Computed values

amorphous InGaZnO4 of low density (5.53 g/cm³), O atom (bonded to 1 In and 2 Ga; 3.51 Å from the defect) at interstitial H (charge -1; as a hydroxyl; nearest metals Ga at 2.3 Å, Ga at 2.4 Å, Ga at 3.0 Å, Ga at 3.0 Å and Ga at 3.1 Å) by DFT-r2SCAN (remark: such values missed their lab check; a learned potential made the glass; metals trap two of the electrons, and in HSE06 such forms are almost never as stable as charge +1; includes a lasting rearrangement of the glass) → ¹⁷O quadrupole coupling C_Q (eQV_zz/h) -3.55 MHz, electric-field-gradient (EFG) asymmetry η 0.81
amorphous SiO2 with 4.1 OH groups per square nanometer, reaction O-H* + O-SiPh(OMe)2* → (O)2SiPh(OMe)* + MeOH (later ligand exchange; following O-H* + SiPh(OMe)3 → O-SiPh(OMe)2* + MeOH; the grafted Si is bonded to one O of the surface), periodic surface cell, 1.45 nm² by r²SCAN+rVV10 (remark: this method missed its lab check on barriers; a lower path may exist; may be largely strain; one patch of a glass that a learned potential made) → activation energy Ea 1.76 eV, reverse barrier height with respect to the products in their adsorbed state 0.78 eV